When B2NP (P3m1) is calculated with GFN1-xTB (tight binding), the mean electron effective mass is 0.74 m_e.